We ran HSE06 on r2SCAN geometries on a Ga atom (bonded to 4 O; 2.64 Å from the defect) at interstitial H (charge +1; as a hydroxyl; nearest metals Ga at 2.5 Å, Ga at 2.6 Å, In at 2.6 Å, Ga at 2.9 Å and Zn at 3.1 Å) in InGaZnO4 in the amorphous phase (remark: such values missed their lab check; a learned potential made the glass) and found that its ⁷¹Ga quadrupolar coupling constant C_Q is 19.7 MHz.